Within r²SCAN+rVV10, one Cr adatom on 6% biaxially tensile-strained free-standing monolayer 1H-MoS2 with two S vacancies, one on each face, as near as they can be (adatom binding site, substrate supercell of 79 atoms) is found to have an ε_HOMO relative to E_vac on the atom's side of -5.63 eV and a lowest unoccupied molecular orbital (LUMO) energy with respect to the vacuum on the atom's side of the sheet of -5.36 eV. The band of the torsion of OH bonded to Hf (mixed with the Hf-O stretch of OH bonded to Hf; 3 modes per cell) on hydroxylated monoclinic HfO2(-111) slab carrying 2.3 bridging and 2.3 terminal OH groups per square nanometer (simulation cell of 1.3 nm²) was studied in r²SCAN+rVV10, where its share of the assigned vibration in the band equals 68 %. a V_As–H complex near the pseudomorphic In0.5Ga0.5As/InP(001) interface (at a depth of 0.8 Å in the In0.5Ga0.5As from interface 1) was studied in TASK (remark: one site in one model; the same calculation in HSE06 missed its lab check), where its Fermi level position above the In0.5Ga0.5As VBM where the stable charge state changes between 0 and -1 equals 0.80 eV. Within r2SCAN, an O atom (bonded to 3 Ga; 2.52 Å from the defect) at an O vacancy holding one H (charge +1; as H on metal; the missing O was bonded to 2 In and 1 Ga; nearest metals Ga at 1.7 Å, In at 2.2 Å, In at 2.3 Å, Ga at 3.0 Å and Zn at 3.1 Å) in amorphous InGaZnO4 of low density (4.75 g/cm³) (remark: such values missed their lab check; a learned potential made the glass) is found to have an electric quadrupole coupling constant C_Q of the O-17 nucleus of 6.02 MHz and an electric field gradient asymmetry parameter of 0.28. Within r2SCAN, Ti grain-boundary diffusion in the Σ = 11 (332)[1-10] symmetric tilt GB of FCC Al (remark: this method missed its lab check) is found to have a Q = E_f + E_m along [1-10] (E_f = 0 if no defect must form) of 1.71 eV and a Q = E_f + E_m along [11-3] (E_f = 0 if no defect must form) of 2.13 eV. In on the P site in zincblende InP (μ_tot(q = +4) = 0 μB, μ_tot(q = +3) = 1 μB) was studied in HISS (remark: one charge is never the lowest (negative U)), where its configuration coordinate displacement ΔQ for the +4/+3 transition equals 7.23 amu^½ Å and its maximum atomic displacement between charge states +4 and +3 equals 0.55 Å. An O atom (bonded to 3 In; 3.89 Å from the defect) at interstitial H (charge -1; as a hydroxyl; nearest metals In at 2.5 Å, In at 2.7 Å, In at 2.8 Å, Ga at 2.8 Å and Ga at 2.9 Å) in a-In–Ga–Zn–O with cation ratio In:Ga:Zn = 10:1:1 was studied in HSE06 on r²SCAN geometries (remark: such values missed their lab check; a learned potential made the glass; it may ionize in a larger cell; metals trap two of the electrons, and in HSE06 such forms are almost never as stable as charge +1), where its electric quadrupole coupling constant C_Q of the O-17 nucleus equals 4.30 MHz. Within B2GP-PLYP-D3(BJ)//ωB97X-D3(BJ), the gas-phase dissociative electron attachment e⁻ + Y(NEtMe)2(OH) → Y(NEtMe)2 + OH⁻ (remark: not checked against measurements) is found to have a thermochemical threshold at 0 K of 3.68 eV. Within r2SCAN, an O atom (bonded to 3 Ga; 2.47 Å from the defect) at an O vacancy holding two H (charge +2; as one H on metal and a hydroxyl; the missing O was bonded to 2 Ga; nearest metals Ga at 1.8 Å, Ga at 2.0 Å, Ga at 2.7 Å, In at 3.3 Å and In at 3.5 Å) in a-InGaO (In:Ga = 1:2) (remark: such values missed their lab check; a learned potential made the glass) is found to have an electric quadrupole coupling constant C_Q of the O-17 nucleus of 4.19 MHz and an electric field gradient asymmetry parameter of 0.63. Within optB88-vdW//rev-vdW-DF2, *Mo(OH)Cl4 → *MoOCl4 + *H on Mo5Si3(110) (Si-terminated) (remark: this method puts whole depositions too far uphill) is found to have an energy change of the surface reaction, each species adsorbed on its own of -0.18 eV. Within r²SCAN with semicore states, an O atom (bonded to 2 In, 1 Ga and 1 Zn at 1.87 to 2.15 Å) in amorphous In-Ga-Zn oxide (In:Ga:Zn = 4:1:1) (defect-free, quenched sample 5) (remark: such values missed their lab check; a learned potential made the glass) is found to have an electric quadrupole coupling constant C_Q of the O-17 nucleus of 3.26 MHz. The etch step Cl2(g) → Cl (on a further Ge) + Cl (on a further Si), with the surface's Si-Ge parted (the first reaction of Cl2 near the Ge-Si back bond of (*Ge)(*Si)(*SiH)GeH) on Si0.5Ge0.5(100)-(2×1), with one H on each dimer atom (at a site with one Ge that starts bonded to H at 1.54, Si at 2.40, Si at 2.46 and Ge at 2.44 Å, 1.22 nm² cell) was studied in r²SCAN+rVV10 (remark: this method missed its lab check on barriers; another bond may react more easily; one random arrangement of the alloy), where its forward barrier from the adsorbed state equals 0.36 eV, its transition-state energy relative to the separated reactants equals 0.06 eV, its reverse activation energy equals 3.25 eV and its overall energy barrier (largest rise from any state to a later one) equals 0.36 eV. C2 adsorbed on Al-terminated Ni2Al3(10-11) was studied in rev-vdW-DF2 (remark: this method missed its lab check), where its energy of formation from CH4(g) and H2(g) equals 3.47 eV. Within harmonic transition-state theory on RPBE//rev-vdW-DF2, the reaction Ti(CH3)2Cp2* → Ti(CH3)2(Cp)* + (Cp)* on Si-terminated C54-TiSi2(111) precovered with 5.5 I per nm² (A = 1.82 nm²) (remark: DFT didn't follow the whole path; may be too fast, as any rise to the separated fragments isn't counted) is found to have a base-10 logarithm of the reaction probability per incident gas molecule at 300 °C, if not blocked by the layer of -27.0. Within HISS, H_i in a-In-Sn-O (In:Sn = 5:1) (mean across sites) (remark: a learned potential made the glass; not checked against measurements; some of its traps are shallow in r2SCAN, and may ionise in a larger cell) is found to have a (+/-) level's depth below the conduction band minimum of -0.86 eV and a (+1/-1) charge transition level below the conduction band minimum, after any downhill hop in each charge state of -0.86 eV. SiF3CH3(ads) → CH3(ads) + SiF3(ads) on Pt(111) was studied in optB88-vdW//rev-vdW-DF2 (remark: not checked against measurements), where its energy change of the surface reaction, each species adsorbed on its own equals -0.76 eV. Within r²SCAN+rVV10, a C atom (in C5H12CuNO; bonded to 3 H and N; 2.8 Å above the adsorbate-free surface's top heavy atom) of the adsorbed product of the step O-H* + Cu(dmap)2 → O-Cu(dmap)* + Hdmap (dmap = 1-dimethylamino-2-propoxo) on α-cristobalite SiO2(101) with 4.9 Q³ silanols/nm² (adsorbed at an areal density of 0.61/nm²) (remark: the product may have lower forms) is found to have a shortest C-H bond distance of 1.09 Å, a longest C–H bond of 1.10 Å and a r(C-N) of 1.47 Å. A surface Cu atom (bonded to O, and to N of the adsorbate; 0.3 Å below the adsorbate-free surface's top heavy atom) beside intact adsorbed SiMe3(NMe2) on pristine Cu2O(111) (adsorbed at an areal density of 0.81/nm²) was studied in PBEsol ΔSCF on r²SCAN+rVV10 geometries (remark: its lab check passed, but had no case like this; another termination may be more stable; the surface is metastable, as it has a lower form; less sure for a transition metal in a compound), where its Cu 2p3/2 chemical shift referenced to the substrate's own Cu 2p3/2 line equals 0.30 eV. The band of the antisymmetric Si-C stretch of C bonded to four Si (mixed with the rock of SiH3 bonded to C; the lower in wavenumber of 2 such; 2 modes per cell) at the reacting site after the step Si2H6(g) → SiH3* + SiH3* (at the two atoms of one dimer (bare Si and bare C)) on otherwise H-covered Si(001)-2×1 (2.4 nm² cell) was studied in r²SCAN+rVV10 (remark: the product may have lower forms; less sure, as it couples to atoms that were held), where its share of the assigned vibration in the band equals 45 %. OH on the clean rutile GeO2(110) surface (associative (non-dissociative) adsorption at 0.93 nm⁻²) was studied in r²SCAN+rVV10 (remark: not checked against measurements; a self-trapped state could be lower; the gap nearly closes, so it's sensitive to the cell and method; depends on the slab's thickness), where its ΔE_ads (negative means binding) equals -1.39 eV. the second transition state of Y-O bond rupture in the wet etching of Y2O3 by aqueous HF2⁻ (cluster model Y(OH)2(H2O)-OY(OH)2(H2O)) (3 further explicit waters, etchant at 1 mol/L, a path on which the metal first binds the new group; at this point: Y-F forms) was studied in ωB97M-V/SMD//B3LYP-D4, where its net atomic charge of the yttrium centre from intrinsic atomic orbitals equals 1.40 e. The reaction SiH3Cl(g) → SiH3* + Cl* (dissociative adsorption; SiH3 goes to the Ge atom and Cl to the Sn atom) at neighbouring atoms of two dimers in one row (bare Ge and bare Sn) on otherwise H-covered Ge(001)-2×1 (2.56 nm² cell) was studied in RPBE//r²SCAN+rVV10 (remark: not checked against measurements), where its E_ads before reaction (negative = bound) equals 0.14 eV and its E(product) − E(separated reactants) equals -0.87 eV. Within LAK on r²SCAN geometries, an In atom (bonded to 5 O at 2.08 to 2.18 Å) in a-In–Ga–Zn–O with cation ratio In:Ga:Zn = 3:2:1 (defect-free quenched configuration #3) (remark: such values missed their lab check, which had only other elements; a learned potential made the glass) is found to have a C_Q(¹¹⁵In) of 153 MHz. Interstitial Li in Bi1 Sb1 Te3 (P2/m) (ordered structure, atoms exchanged with the bulk elements) was studied in r²SCAN+rVV10 with HSE06 band edges (remark: an unsure finite-size correction; a lower state may be missing; not checked against measurements), where its defect formation energy E^f for a mid-gap Fermi level equals -1.28 eV and its defect charge state q (E_F at midgap) equals 1 e.